{"formula": "formation of SiH(OOH)(SiH3)2 and SiH4 from H2O2 and SiH(SiH3)3 in aqueous solution", "case": "undissociated molecules at 1 mol/L in pure water, no explicit solvent", "xc": "DLPNO-CCSD(T)/CBS//B3LYP-D4 plus ωB97M-V/SMD solvation", "remark": "checked against only a few measurements", "reaction free energy at 25 °C [kJ mol⁻¹]": -40.9}
{"formula": "amorphous TiO2 with 4.1 OH/nm²", "case": "reaction MoCl5 → MoCl4* + Cl* at a full inhibitor layer of 3-hexyne (bound by hexyne + H* → C6H11*; 2.7 per nm²), less one molecule per cell,, 1.46 nm² cell, gas at 10 Pa", "xc": "transition-state theory on optB88-vdW//r2SCAN+rVV10", "remark": "not checked against measurements; an unconfirmed saddle; one patch of a glass that a learned potential made; with estimated vibrations", "log10 of the first-order rate constant for reaction of the adsorbed species, in s⁻¹, at 400 °C": 9.0}
{"formula": "gaseous AgCl(C2H4)", "case": "name: chloro(ethylene)silver", "xc": "ωB97M-V without VV10//ωB97X-D3(BJ)", "μ_tot [D]": 7.59}
{"formula": "gaseous BiH", "xc": "PBE0-D3(BJ)", "remark": "spin-orbit coupling is treated only roughly", "molecular dipole [D]": 0.66, "ε_HOMO [eV]": -6.15, "theoretical ΔE_HOMO-LUMO [eV]": 3.42, "zero-point vibrational energy [kJ mol⁻¹]": 10.8, "standard molar entropy S°_m(298 K) [J/(mol K)]": 214, "harmonic ν̃ of the most intense IR band [cm⁻¹]": 1811}
{"formula": "amorphous InGaZnO4 with 6.9 OH/nm²", "case": "tetrakis(dimethylamido)hafnium adsorbed on a full inhibitor layer of aniline (bound by aniline + OH* → C6H6N* + H2O; 4.3 per nm²), less one molecule per cell,, 1.16 nm² cell", "xc": "transition-state theory on r2SCAN+rVV10", "remark": "not checked against measurements; one patch of a glass that a learned potential made; the slab has a lower form; with estimated vibrations", "activation energy of non-dissociative desorption at 250 °C (Arrhenius) [eV]": 0.80, "log10 of the prefactor of molecular desorption in s⁻¹ at 250 °C": 19.1, "log10 of the molecular desorption rate constant in s⁻¹ at 150 °C": 9.5, "log10 of the molecular desorption rate constant in s⁻¹ at 250 °C": 11.4, "log10 of the molecular desorption rate constant in s⁻¹ at 350 °C": 12.6}
{"formula": "Mn at the interface of a Σ13 (510)[001] symmetric tilt bicrystal of fcc Cu", "case": "substituting for Cu, 1.02 solute atoms per nm²", "xc": "r2SCAN + Landauer transport", "remark": "this method missed its lab check on pure metals' clean boundaries; the functionals differ widely on the added resistance; what a magnetic solute adds depends strongly on the functional; may not be converged", "excess specific resistance relative to the clean boundary [fΩ m²]": 0.017, "area-normalized resistance [fΩ m²]": 0.129, "average reflection probability R [%]": 12.7, "areal Landauer conductance [×10¹⁵ S/m²]": 0.9856}
{"formula": "t-phase HfO2 (P42/nmc) with 6.25% Ca (cation-site basis) and 3.12% compensating O vacancies (O-site basis)", "case": "clamped to the polar phase's (001) plane at -2% biaxial strain, in its own lowest orientation, one quasi-random Hf30Ca2O62 cell", "xc": "r2SCAN+rVV10", "remark": "not checked against measurements; the tetragonal cell is distorted, and is tetragonal only on average", "minimum pseudocubic lattice parameter [Å]": 4.922, "pseudocubic lattice parameter bpc, with apc ≤ bpc ≤ cpc [Å]": 5.136, "longest pseudocubic lattice constant [Å]": 5.145}
{"formula": "glassy Al2O3", "case": "reaction Al-O + H2O → Al-OH + H-O of one molecule with one Al-O bond, lowest found in a search over such bonds", "xc": "r2SCAN on r2SCAN+rVV10 geometries", "remark": "barely checked against measurements; a learned potential made the glass; probably about 0.2 eV too low, to judge by coupled cluster on molecules; the search is unsure in glasses with a metal; includes a lasting rearrangement of the glass", "transition-state energy relative to the gas-phase molecule and pristine glass [eV]": -0.67}
{"formula": "amorphous 3:1:2 indium-gallium-zinc oxide", "case": "Zn atom (bonded to 5 O; 3.45 Å from the defect) at interstitial H (charge -1; as H on metal; nearest metals In at 1.8 Å, Ga at 2.2 Å, Zn at 2.3 Å, In at 3.1 Å and In at 3.3 Å)", "xc": "LAK on r2SCAN geometries", "remark": "such values missed their lab check; a learned potential made the glass; usually not the lowest form at this charge", "zinc-67 quadrupolar coupling C_Q [MHz]": -19.8}
{"formula": "bare monoclinic HfO2(-111)", "case": "ordered monolayer of the carboxylic acid C9H18O2 (R-COOH → RCOO* + H*, R = octyl, H* on a surface anion), 4.58 molecules per nm², 2 per cell", "xc": "rev-vdW-DF2", "remark": "this kind of calculation missed its lab check", "monolayer height, measured from the uncoated surface's highest atom to the molecules' highest atom with H omitted [Å]": 9.4}
{"formula": "bare Ru(0001)", "case": "reaction TaCl5 → TaCl4* + Cl* at a full inhibitor layer of aniline (bound by aniline → C6H6N* + ½ H2; 1.9 per nm²), less one molecule per cell,, 1.57 nm² cell", "xc": "r2SCAN+rVV10", "qB(reacting Ru, TS) from Bader charge analysis [e]": 0.12, "qB(reacting Ta, TS) from Bader charge analysis [e]": 1.92, "qB(reacting Cl, TS) from Bader charge analysis [e]": -0.56}
{"formula": "gas-phase reaction PtI3 → PtI2 + I", "xc": "ωB97M-V//PBE0-D3(BJ)", "remark": "not checked against measurements; unsure, as CCSD(T) disagrees; spin-orbit coupling is treated only roughly", "reaction enthalpy for bond cleavage at 298 K [kJ mol⁻¹]": 110.1, "Gibbs free energy change of the reaction at 298 K and 1 bar [kJ mol⁻¹]": 81, "Gibbs free energy change of the reaction at 500 K and 1 bar [kJ mol⁻¹]": 61, "Gibbs free energy change of the reaction at 700 K and 1 bar [kJ mol⁻¹]": 40}
{"formula": "HfCp(NMe2)3 adsorbed on bare Mo(110)", "case": "coverage 0.89 per nm², intact", "xc": "vdW-DF2", "remark": "the same calculation in r2SCAN+rVV10 missed its lab check", "E_ads (negative for stable adsorption) [eV]": -1.33}
{"formula": "H atom transfer from adsorbed Mo(OH) to the Si-terminated Mo5Si3(110) surface, leaving MoO*", "xc": "rev-vdW-DF2", "remark": "the barrier may be too low, as DFT didn't follow the whole path", "r(O···H) of the scissile bond in the transition structure [Å]": 1.36, "absolute value of the transition-state imaginary frequency, frozen slab [cm⁻¹]": 1445, "net Bader charge of the adsorbate at the transition state [e]": 0.06, "zero-point vibrational energy correction to the forward reaction barrier [eV]": -0.13}
{"formula": "intermediate 2 of the aqueous GeCl(OH)2-OGeH3 + H3PO4 reaction (Ge-O bond breaking, cluster model of GeO2)", "case": "3 further explicit waters, etchant at 1 mol/L, associative path; at this point: adduct", "xc": "B3LYP-D4/C-PCM", "Ge–O_LG distance (LG: leaving group) [Å]": 1.986}
{"formula": "Cu2O(100) slab with 5.6 bridge-bonded OH per nm² (native Cu oxide model)", "case": "reaction OH* + H2 → H* + H2O, 1.43 nm² cell", "xc": "r2SCAN+rVV10", "ZPE(TS) − ZPE(separated reactants) [eV]": 0.09}
{"formula": "gaseous ZrMeF", "case": "name: fluoro(methyl)zirconium", "xc": "binary-encounter-Bethe (BEB) theory on Hartree-Fock orbitals with an ωB97M-V threshold", "remark": "not checked against measurements; Hartree-Fock's electronic state may differ from DFT's; a ground state's spin is unsure", "k_ion (Maxwellian electrons, kBT = 2 eV) [m³/s]": 1e-15, "k_ion (Maxwellian electrons, kBT = 3 eV) [m³/s]": 4.8e-15, "k_ion (Maxwellian electrons, kBT = 5 eV) [m³/s]": 2e-14, "k_ion (Maxwellian electrons, kBT = 10 eV) [m³/s]": 7.8e-14}
{"formula": "gaseous [Ti(SMe)4]2", "xc": "PBE0-D3(BJ)", "molecular dipole [D]": 3.54, "ε_HOMO [eV]": -6.36, "theoretical ΔE_HOMO-LUMO [eV]": 3.72, "zero-point vibrational energy [kJ mol⁻¹]": 830.4, "standard molar entropy S°_m(298 K) [J/(mol K)]": 852, "harmonic ν̃ of the most intense IR band [cm⁻¹]": 412}
{"formula": "Al/Sc-terminated Al3Sc(111) with one Al atom 2.5 Å below the surface replaced by Ru", "xc": "BEEF-vdW on rescaled rev-vdW-DF2 geometries", "remark": "the same calculation in rev-vdW-DF2 missed its lab check on pure metals", "formation energy of substitutional Ru on the Al site (referenced to the elemental solids) [eV]": -0.14, "segregation energy ΔE_seg referenced to a like site 4.9 Å beneath the surface (negative values favour this site) [eV]": 0.04}
{"formula": "CH2N on Si-terminated C54-TiSi2(111)", "xc": "RPBE//rev-vdW-DF2", "remark": "the same calculation in rev-vdW-DF2 missed its lab check", "energy of formation from CH4(g), NH3(g) and H2(g) [eV]": 2.00}
{"formula": "β-Si3N4", "sg": "P6_3/m", "case": "P replacing Si, charge 0, spin 1/2, about C1 symmetry, nucleus: P with 4 N at 1.67 to 1.81 Å, part of the defect and with the most spin", "xc": "PBEsol on HSE06 geometries", "remark": "this charge is never the stable one; the isotropic part lacks core polarization; in a test radical the isotropic part was over 25% off the all-electron value", "³¹P Fermi contact hyperfine constant [MHz]": 630, "dipolar ³¹P hyperfine coupling T (A∥ = A_iso + 2T) [MHz]": 113}
{"formula": "wurtzite AlN", "case": "Al vacancy adjacent to O replacing N, charge 0, spin 1, about Cs symmetry, nucleus: Al with 4 N at 1.82 to 1.92 Å, 3.14 Å from the atom with the most spin, mean of 2 alike", "xc": "r2SCAN on HSE06 geometries", "²⁷Al nuclear quadrupole coupling constant (NQCC) [MHz]": -6.20, "Voronoi spin population of the atom [electrons]": -0.003}
{"formula": "TaC", "sg": "Fm-3m", "case": "Cu hopping between interstitial positions", "xc": "DFT (r2SCAN)", "Bader atomic charge of copper in the transition-state configuration [e]": 0.05, "local magnetic moment on Cu in the transition state [Bohr magnetons]": 0.0, "defect relaxation volume in the saddle-point configuration [Å³]": 18.5, "shortest Cu–C separation in the transition-state geometry [Å]": 1.82, "shortest Cu–Ta separation in the transition-state geometry [Å]": 2.17}
{"formula": "solid Ta(acac)(OEt)4", "case": "molecular crystal, space group P21/c, 4 formula units per primitive cell", "xc": "rev-vdW-DF2", "⟨Ta–O⟩ [Å]": 1.993, "minimum intermolecular O–H distance [Å]": 2.46, "shortest intermolecular carbon–carbon contact distance [Å]": 3.41, "shortest intermolecular hydrogen–hydrogen contact distance [Å]": 2.32, "minimum intermolecular Ta–C distance [Å]": 4.32}
{"formula": "HfZrO4", "sg": "P-1", "case": "Pb on Zr's site, an ordered alloy, with the pure elements as reservoirs", "xc": "rev-vdW-DF2 with HSE06 band edges", "remark": "not checked against measurements", "ΔHf (EF = E_VBM + Eg/2) [eV]": 8.52, "lowest-formation-energy charge state at midgap [e]": 0.00}
{"formula": "a single Au adatom on TiN(111), with a full layer of O in the places of the next N", "xc": "transition-state theory on RPBE", "remark": "the same calculation in r2SCAN+rVV10 missed its lab check on barriers; the adatom is metastable, as it's lower once it enters or rearranges the surface; an idealized termination; the prefactor is assumed, and may be tenfold off; only a scale, as the barrier is under 3 kT", "adatom hop rate per path along the easy diffusion direction at 25 °C [s⁻¹]": 7.3e+11, "adatom hop rate per path along the easy diffusion direction at 100 °C [s⁻¹]": 1.4e+12, "adatom hop rate per path along the easy diffusion direction at 250 °C [s⁻¹]": 3.2e+12, "adatom hop rate per path along the easy diffusion direction at 400 °C [s⁻¹]": 5.4e+12}
{"formula": "asymmetric 50.1° grain boundary (2 -3 0)/(-2 8 -7) (Σ39) in fcc Rh", "xc": "DFT (r2SCAN)", "radius of the largest empty sphere, measured to the nearest nucleus [Å]": 2.24}
{"formula": "O at the coincidence interface of Cu(111) with O-terminated α-quartz SiO2(0001)", "case": "one solute atom per 0.66 nm², matched at 4:1 surface cells, rotated by 0°, SiO2 strained by 2.8% and 2.8%", "xc": "RPBE", "remark": "not checked against measurements; an idealized interface, with no sites tried inside the SiO2", "E_seg,min (from a bulk Cu interstitial site, negative if bound) [eV]": -1.03}
{"formula": "HfSiO4", "sg": "I4_1/amd", "case": "Si-on-Hf antisite defect, in its lowest form at each charge", "xc": "DFT (r2SCAN)", "remark": "not checked against measurements", "defect relaxation volume in charge state -2 at EF = E_VBM [Å³]": 10.6, "defect relaxation volume in charge state -2 at EF = E_CBM [Å³]": 2.6, "∂E^f/∂ε_biax, (001) plane, tensile ε > 0, q = -2, EF = VBM [meV/%]": -184, "minimum ∂E_form/∂ε over orientations, uniaxial tension along [100] with lateral relaxation, charge state -2, Fermi level at Ev [meV/%]": -92, "formation energy change per unit tensile strain under [100] uniaxial stress, highest value over orientations, q = -2, EF at the valence band maximum [meV/%]": -82}
{"formula": "homogeneous gas reaction ScBr3 + H → ScBr2 + HBr (abstraction by H)", "xc": "PW6B95-D3(BJ)//ωB97X-D3(BJ)", "remark": "the same calculation in ωB97M-V missed its lab check on transition metals' reaction enthalpies", "heat of reaction ΔH at 298 K [kJ mol⁻¹]": 60.9}
{"formula": "Al", "sg": "Fm-3m", "case": "impurity-diffusion jump of one molybdenum atom into a neighboring aluminum vacancy, 2.83 Å jump with fractional vector 0, 0.5, 0.5", "xc": "RPBE", "remark": "not checked against measurements", "activation barrier for the jump [eV]": 1.88}
{"formula": "the gas-phase dissociation MoS → Mo + S", "xc": "B2GP-PLYP-D3(BJ)//ωB97X-D3(BJ)", "remark": "not checked against measurements", "ΔE_diss(0 K) [eV]": 3.76}